Computed values

formula; space group; method; remark; highest zone-center phonon frequency [cm-1]
ZrCuAl4; Cmme; PET-MAD-S 1.6 (machine-learned potential); without LO-TO splitting; 362